DFT results

C9H9ClCuN5 (P-1, #2) by r2SCAN+rVV10 -> energy above hull 281 meV/atom, cohesive energy 4.79 eV/atom, density 1.88 g/cm³
Cu6Se8VW (F-43m, #216) by r²SCAN -> energy above hull 25 meV/atom, cohesive energy 3.95 eV/atom, density 5.84 g/cm³, formation energy with spin-orbit coupling -0.435 eV/atom
Cl6KLiTc (P-31c, #163) by r2SCAN+rVV10 -> elastic constant (C11) 35.3 GPa, elastic constant (C12) 14.6 GPa, elastic constant (C13) 13.6 GPa, elastic constant (C33) 18.9 GPa, elastic constant (C44) 10.6 GPa, elastic constant (C15) 5.5 GPa
AuCaLaSi3 (Fmmm, #69) by r²SCAN -> colour CIELAB (L*) 73, colour CIELAB (a*) -3, colour CIELAB (b*) 2, colour CIELAB (C*) 4
PdPu2N2 (I4/mmm) by r²SCAN -> states at Fermi level with spin-orbit coupling 0.26 per eV per atom
Na4O6TeZn (C2, #5) by r²SCAN -> electron mass (at 5° from the normal to the bc plane) 0.40 m_e, electron mass (along b) 0.41 m_e, electron mass (at 5° from c) 0.44 m_e
BCRu2Y (Cmcm, #63) by r²SCAN -> resistivity times mean free path along worst axis 20.5 ×10⁻¹⁶ Ω m²
Y4SnGeTe2 (I-4m2) by r2SCAN+rVV10 -> absorption of a small sphere in water (400 to 700 nm) 15 μm²/μm³, absorption of a small sphere in water (700 to 1350 nm) 6.1 μm²/μm³
GaGeSnY2 (Pmmn, #59) by r²SCAN -> mean Bader basin volume (Y) 17.2 Å³, mean Bader basin volume (Ga) 24.5 Å³, mean Bader basin volume (Sn) 29.4 Å³, mean Bader basin volume (Ge) 27.9 Å³
TlPaSiO5 (C2/c) by HSE -> computed band gap 4.01 eV
LaAg4Sn2 (P42/mnm) by r²SCAN (remark: elastically unstable) -> elastic constant (C11) 64.8 GPa, elastic constant (C12) 103 GPa, elastic constant (C13) 59.8 GPa, elastic constant (C33) 119 GPa, elastic constant (C44) 28.9 GPa, elastic constant (C66) 30.3 GPa
BRh2Y (P6_222, #180) by r²SCAN -> unscreened plasma energy of free electrons 2.65 eV, least unscreened plasma energy over polarisations 2.44 eV, lowest plasmon 11.27 eV, sunlight absorbed by an opaque piece 46 %, daylight through a 10 nm film 25 %, width of hyperbolic range 0.00 eV